Simulation summary

DFT-r2SCAN run on lanthanum aluminum oxide La2Al4O9 in #55 finished: calculated band-gap energy = 4.32 eV
DFT-r2SCAN run on jadeite (NaAlSi2O6) in #15 finished: a-axis lattice thermal conductivity at room temperature (r2SCAN, phonon BTE) = 8.28 W/(m K), b-axis κl at room temperature obtained by solving the BTE with the r²SCAN functional = 8.26 W/(m K), κL along c at room temperature (r2SCAN-BTE) = 12.00 W/(m K), mean free path above which phonons carry half of the heat at room temperature (Boltzmann transport, r²SCAN) = 33.9 nm, isotropic average of the lattice thermal conductivity tensor at room temperature without isotopic disorder (phonon Boltzmann equation, r2SCAN meta-GGA) = 9.64 W/(m K), four-phonon (4ph) share of scattering among the phonons responsible for heat transport at room temperature from the Peierls–Boltzmann equation in r2SCAN = 7.0 %; vs measured: thermal conductivity = 5.62 W/(m K) (jadeite, 298 K)
DFT-r2SCAN run on Hf2Pd2In intermetallic in #127 finished: volume per atom = 18.9 A^3/atom
DFT-r2SCAN run on titanium gallium nitride Ti3GaN in #63 finished: phonon-limited electrical resistivity at room temperature in the lowest-resistivity direction = 15.63 μΩ·cm, ratio of the resistivity along the least conductive direction to that along the most conductive = 6.72, phonon contribution to the resistivity at 77 K (Ziman formula, r2SCAN meta-GGA) = 2.72 μΩ·cm, phonon-limited (1/ρ)(dρ/dT) at room temperature from r2SCAN = 0.410 % per K, Drude mean free time of electrons at room temperature from the r2SCAN functional = 11.7 fs, r2SCAN plasma frequency = 3.73 eV
isotropic Eliashberg theory in r2SCAN run on La4Rh3Si in Pmm2 finished: isotropic Migdal–Eliashberg critical temperature = 1.4 K
DFT-r2SCAN run on CuGaTeSe in #24, temperature: 300 finished: κL along c at room temperature (r2SCAN-BTE) = 7.00 W/(m K)
r2SCAN+rVV10 run on sodium gallium germanide Na6GaGe2 in #12, (001) surface plane (remark: perhaps lowered by a distortion) finished: E_surf = 0.20 J m⁻²
DFT-r2SCAN run on Ce3GeTe2 in C2/m finished: theoretical density = 6.42 g/cm3, energy relative to competing phases = -22 meV atom⁻¹, cohesive energy per atom = 4.93 eV atom⁻¹, density of states at the Fermi level = 0.49 per eV per atom
r2SCAN+U run on Li4Ni3Ti3Sb2O16 in #5 finished: heat of formation = -2.27 eV atom⁻¹
r2SCANh run on Ga2AlN3 in Cmc21 finished: heat of formation = -1.00 eV atom⁻¹
DFT-r2SCAN run on magnesium zinc oxide MgZnO2 in #26 finished: theoretical density = 4.28 g/cm3, energy relative to competing phases = 51 meV atom⁻¹, cohesive energy per atom = 4.47 eV atom⁻¹
DFT-r2SCAN run on LiRhSnO4 in Imma, (011) surface finished: work function Φ = 5.15 eV
DFT-r2SCAN run on HfF4 in C2/c, (001) surface finished: E_surf = 0.54 J m⁻²
r2SCAN+U run on U3O7F in #38 finished: heat of formation = -3.53 eV atom⁻¹
Ziman's formula (on r2SCAN's electron-phonon coupling, with PBEsol's spin-orbit correction) run on titanium tantalum nitride TiTaN in #129, spin-orbit: if heavy finished: relative increase in electron-phonon resistivity with temperature at room temperature in r²SCAN (spin-orbit correction included, if any) = 0.415 % per K
r2SCAN, for the best-conducting or the mean polarisation run on Nb3Mo5 intermetallic in #229 (remark: above a zero of ε1 at 3.17 eV that is too damped to count) finished: Epl of the lowest plasmon mode (best-conducting or average polarization) = 11.15 eV
DFT-HSE06 run on potassium holmium copper selenide KHo2CuSe4 in #63 (remark: 4f levels left out) finished: calculated band-gap energy = 1.72 eV
DFT-r2SCAN run on zinc phosphide ZnP in #61 finished: heat of formation = -0.25 eV atom⁻¹
DFT-r2SCAN run on B2 TiRu in #221 finished: compression modulus = 230 GPa
r2SCAN+U run on mercury ferrite (HgFe2O4) in #227 finished: phonon mean free path at 50% cumulative lattice thermal conductivity at room temperature (BTE, r2SCAN+U) = 7.3 nm, four-phonon contribution to the total scattering rate of heat-carrying phonons at room temperature (BTE, r2SCAN+U) = 8.8 %
DFT-r2SCAN run on LiCaPd in Pnma finished: total magnetic moment per atom = 0.00 μB/atom
DFT-r2SCAN run on monoclinic Cu6Sn5, (100) surface plane finished: E_surf = 0.90 J m⁻²
DFT-r2SCAN run on lithium strontium zinc silicide Li2SrZn2Si2 in #166 finished: heat of formation = -0.42 eV atom⁻¹
r2SCAN+rVV10 run on tin selenide Sn6Se5 in #12 finished: volume per atom = 26.7 A^3/atom
DFT-HSE06 run on strontium magnesium arsenide Sr2MgAs2 in #72, temperature: 300 finished: largest principal value of the lattice thermal conductivity tensor at room temperature (HSE06, phonon BTE) = 2.79 W/(m K), κL,avg (300 K, isotopically pure, BTE, HSE06) = 2.30 W/(m K), Γ_4ph/Γ_total of heat-carrying modes (300 K, BTE, HSE06) = 8.7 %, phonon mean free path at 50% cumulative lattice thermal conductivity at room temperature (BTE, HSE06) = 12.7 nm, κL along a at room temperature (HSE06, BTE) = 2.22 W/(m K), lattice thermal conductivity κb at room temperature from HSE06 BTE calculations = 1.83 W/(m K)
DFT-r2SCAN run on LaPd2Al2 intermetallic in #129, (102) surface plane finished: E_surf = 1.32 J m⁻²
DFT-r2SCAN run on sodium hexatitanate (Na2Ti6O13) in #12 finished: compression modulus = 129 GPa
DFT-r2SCAN run on Fe7Ni intermetallic in #229 finished: maximum local magnetic moment = 2.88 μ_B, saturation magnetic polarisation Js = 2.46 T, spin polarization ratio at the Fermi energy (absolute value) = 15 %, ferromagnetic stabilization energy relative to the lowest competing magnetic order = 170 meV per magnetic atom
DFT-HSE06 run on calcium hafnium oxide Ca2HfO4 in #138 finished: calculated band-gap energy = 5.37 eV
DFT-r2SCAN run on lutetium beryllium germanide LuBeGe in #187 finished: r2SCAN logarithmically averaged phonon energy ħω_log = 23.4 meV, λL (clean limit, r2SCAN) = 46 nm, clean-limit coherence length (r2SCAN) = 6951 nm, λ⟨ω²⟩ (r2SCAN) = 332 meV²
DFT-r2SCAN run on CuSiON in #26, (110) surface plane finished: IP = 4.46 eV
DFT-HSE06 run on Li4Ca3Ge2N6 in C2/m finished: calculated band-gap energy = 3.82 eV